Calculated properties

With TPSSh, we obtain for Al7Sb5As2 [R3m] (+2% biaxial strain in the (0001) plane, other dimensions held) a calculated band gap Eg of 1.11 eV.
Calculations on AuS₂Cl [C222₁] (uniaxial [100] strain of +1%, laterally clamped) with r2SCAN+D3(BJ) yield a threshold energy for strong absorption (10 per micrometer) of 1.503 eV, a reflectivity at 589 nm of 46.49 %, a refractive index at 589 nm of 3.482, an imaginary part of the refractive index at 589 nm of 2.437, a refractive index at 193 nm of 1.986 and an imaginary part of the refractive index at 193 nm of 1.255.